compound & method & remark & bond dissociation enthalpy at 298 K [kJ/mol] \\
\hline
gas-phase reaction NiCl2(AsH3) → NiCl2 + AsH3 & CCSD(T)//PBE0-D3(BJ) & the program warned about an electronic state & 59.0 \\